Simulation summary

formula; space group; case; method; remark; result
cubic Al (aluminum); Fm-3m; randomly distributed Ta_Al substitutional defects, 5.8 per 100 lattice sites, atoms at rest, averaged over directions; LDA + Kubo-Greenwood on PBEsol geometries; -; "residual resistivity ρ_0 39.0 μΩ-cm; ratio of residual resistivity ρ_0 to defect content 6.8 μΩ cm per % of sites"
H-passivated Ge(111) (one H per top Ge atom) in which 4.8 H/nm² have been swapped for Br; -; removal of one surface atom as GeBr(g), 1.25 nm² cell; RPBE//r2SCAN+rVV10; "not checked against measurements; an upper bound"; ΔE_removal at the most favorable site found, with any ligands drawn from the surface 3.13 eV
amorphous 1:2:1 indium-gallium-zinc oxide; -; "O atom (neighbours Ga at 1.78 Å (which has 4 O), Ga at 1.80 Å (4 O); 3.77 Å from the defect) at an O vacancy (charge 0; the missing O was bonded to 1 In and 2 Ga; nearest metals Ga at 1.4 Å, Ga at 1.5 Å, In at 3.3 Å, In at 3.4 Å and Ga at 3.5 Å)"; r2SCAN with a full core hole; "such values missed their lab check; a learned potential made the glass; includes a lasting rearrangement of the glass"; "defect-induced shift of the same atom's O K-edge onset -0.61 eV; defect-induced shift of the same atom's O K-edge absorption centroid -0.05 eV"
hydroxylated α-Al2O3(1-102), with 4.1 terminal OH and 4.1 bridging OH per nm²; -; "O atom (bonded to H and C; donating an H bond to O) of intact adsorbed acetylacetone (enol), coverage 0.82 per nm²"; HSE06 ΔSCF on r2SCAN+rVV10 geometries; at best metastable, as a reacted form is lower; "binding energy E_b of the oxygen 1s level with respect to the vacuum level of the surface without adsorbates (calibrated to one measured line) 538.24 eV; O 1s core-level shift with respect to the substrate line 2.48 eV"
B at the Σ3 symmetric tilt GB (coherent twin, plane (112), axis [1-10]) in bcc W; -; interstitial, 8.13 solute atoms per nm²; LAK + Landauer transport; "the same calculation in r2SCAN missed its lab check on pure metals' clean boundaries; may not be converged"; "excess specific resistance relative to the clean boundary 0.26 fΩ m²; resistance-area product 1.37 fΩ m²; average reflection probability R 50.1 %; area-normalized Landauer conductance 0.3656 ×10¹⁵ S/m²"
lone Mg adatom on stepped Au(111) at the B step (triangular microfacet); -; -; transition-state theory on PBEsol with r2SCAN+rVV10's prefactor; "the same calculation in r2SCAN+rVV10 missed its lab check on barriers; the prefactor is assumed, and may be tenfold off; only a scale, as the barrier is under 3 kT"; "rate constant k(250 °C) per path for descent of the step by the exchange mechanism 1.3e+11 s⁻¹; rate constant k(400 °C) per path for descent of the step by the exchange mechanism 2.4e+11 s⁻¹"
a-GeSe; -; reaction Ge-Ge + H2O → Ge-OH + H-Ge of one molecule with one Ge-Ge bond, at one 2.5 Å bond picked as typical, with the attacked Ge bonded to 2 Se and 2 Ge, and the leaving Ge to 2 Se and 2 Ge at angles of 92°, 99° and 144° to the bond, in the product; r2SCAN+rVV10; a learned potential made the glass; "Ge···Ge separation between the attacked centre and the departing atom 3.27 Å; r(Ge_attacked–O_molecule) 1.84 Å; d(O_molecule–H_transferred) 2.33 Å; leaving Ge–transferred H separation 1.55 Å"
HfF4(100) facet; -; reaction Hf(N2H4)* + 4 F* → Hf vacancy + HfF4(N2H4)(g) at a top Hf atom (originally bonded to 6 F), 1.52 nm² cell; r2SCAN+rVV10; not checked against measurements; E_des(etch product) 4.57 eV
As vacancy decorated with 2 H near the interface of Al2O3 on an As-terminated In0.5Ga0.5As(001) substrate; -; 1.1 Å into the In0.5Ga0.5As from interface 1, the upper As-terminated (001) face of In0.5Ga0.5As against Al2O3; r²SCAN; "one site in one model; one charge is only metastable; the passivant doesn't stay bonded at the defect; its depth differs with its charge; the same calculation in HSE06 missed its lab check"; "energy of the +5/+4 transition level relative to the valence-band edge of In0.5Ga0.5As -0.05 eV; energy of the +5/+3 transition level relative to the valence-band edge of In0.5Ga0.5As -0.62 eV; energy of the +4/+3 transition level relative to the valence-band edge of In0.5Ga0.5As -1.19 eV; energy of the +3/+1 transition level relative to the valence-band edge of In0.5Ga0.5As -0.68 eV; energy of the +2/+1 transition level relative to the valence-band edge of In0.5Ga0.5As -1.52 eV"
α-cristobalite SiO2(101) with single silanols (one OH per surface Si) at 4.9 per nm²; -; "reaction Hf-O-H* + ZrCl4 → Hf-O-ZrCl3* + HCl (next cycle's ligand exchange; following O-H* + HfCl4 → O-HfCl3* + HCl and then O-HfCl3* + H2O → O-HfCl2(OH)* + HCl and then O-HfCl2(OH)* + H2O → O-HfCl(OH)2* + HCl and then O-HfCl(OH)2* + H2O → O-Hf(OH)3* + HCl; the grafted Hf is bonded to one O and one OH of the surface), 1.63 nm² cell"; rev-vdW-DF2//r2SCAN+rVV10; not checked against measurements; energy of adsorption before reaction, with negative values for bound states -1.63 eV
CuAu-I ordered In0.5Ga0.5As; P-4m2; Os(Ga) defect, In and Ga in alternate (001) planes (the real alloy is mostly random), charge +1, atom: As with 1 Os at 2.37 Å, 1 Ga at 2.54 Å and 2 In at 2.67 Å, 2.4 Å from the defect; r²SCAN; -; "As Bader charge q (ground state) -0.46 e; defect-induced change in the Bader charge on arsenic 0.23 e"
amorphous Ga2O3; -; O atom (neighbours Ga at 1.87 Å (which has 5 O), Ga at 1.90 Å (4 O), Ga at 1.93 Å (5 O)), defect-free, quenched sample 8, 1 eV broadening, energy scale calibrated to ZnO's measured peak; r2SCAN with a full core hole; "such values missed their lab check; a learned potential made the glass"; O K-edge NEXAFS peak position (5th of 5) 545.9 eV
a single Au adatom on Ni(100); -; -; r2SCAN+rVV10; this method missed its lab check on barriers; hopping barrier along the easiest diffusion direction 0.620 eV
MoC; P-6m2; added Sn atom, having taken the site of one C, which it pushed off; r²SCAN; -; "QTAIM atomic charge q(Sn) 0.11 e; Sn magnetic moment 0 μ_B; Ω_rel 23.1 Å³; minimum Sn-Mo distance 2.42 Å; minimum Sn-C distance 2.86 Å"
adsorbate-free Co(0001); -; "C atom (bonded to H and 2 C, and to Co of the surface; one of 2 alike) of intact adsorbed Mo(C6H6)2, coverage 1.19 per nm²"; RPBE ΔSCF on r2SCAN+rVV10 geometries; "its lab check passed, but had no case like this; partly dissociated, with a bond stretched by over 18%"; C 1s binding energy (referenced to the Fermi level, calibrated to one measured line) 283.80 eV
surface step BH2OC(CH3)(CHC(CH3)(O))* → BHOC(CH3)(CHC(CH3)(O))* + H* on the Ru(10-11) surface; -; -; rev-vdW-DF2; "this method missed its lab check; a lower, chelated state may have been missed; further bonds break past the saddle; the top lies below the separated reactants or products"; E_TS − E_IS, with the adsorbed reactant as initial state -0.04 eV